Simulation summary

We ran PBEsol+DMFT on In2VO5 (indium vanadium oxide) (space group Cmcm) and found that its largest local d moment surviving at long times in the paramagnet is 0.984 μ_B and its largest instantaneous d-shell magnetic moment is 1.528 μ_B.
When the (110) surface of CoPd3 (space group P4/mmm) (5.7 Å film) is calculated with PBEsol+DMFT, the largest local d moment surviving at long times in the paramagnet is 1.939 μ_B and the largest instantaneous d-shell magnetic moment is 2.033 μ_B.
When TiCo2Cu (space group P4/mmm) is calculated with PBEsol+DMFT, the largest local d moment surviving at long times in the paramagnet is 0.345 μ_B and the largest instantaneous d-shell magnetic moment is 1.621 μ_B.
When As incorporated on the P sublattice (As_P) in Pd5CdP (palladium cadmium phosphide) (space group P4/mmm) (sublattice concentration 1/4) is calculated with PBEsol+DMFT, the largest local d moment surviving at long times in the paramagnet is 0.015 μ_B and the largest instantaneous d-shell magnetic moment is 0.678 μ_B.
We ran PBEsol+DMFT on LaCr4Cu3O12 (space group Im-3) and found that its largest local d moment surviving at long times in the paramagnet is 2.248 μ_B and its largest instantaneous d-shell magnetic moment is 2.611 μ_B.
We ran PBEsol+DMFT on C incorporated on the N sublattice (C_N) (site 4 of 6) in TiVW4N6 (titanium vanadium tungsten nitride) (space group Pm) (sublattice concentration 1/12) and found that its largest local d moment surviving at long times in the paramagnet is 0.205 μ_B and its largest instantaneous d-shell magnetic moment is 1.729 μ_B.
We ran PBEsol+DMFT on the (0001) surface of RuIr2Si2 (space group P-3m1) (10.2 Å film) and found that its largest local d moment surviving at long times in the paramagnet is 0.139 μ_B, its largest instantaneous d-shell magnetic moment is 1.403 μ_B and its mass enhancement m*/m is 1.106.
We ran PBEsol+DMFT on intermetallic Mo3Pb (space group Pm-3n) and found that its largest local d moment surviving at long times in the paramagnet is 0.112 μ_B, its largest instantaneous d-shell magnetic moment is 1.780 μ_B and its mass enhancement m*/m is 1.134.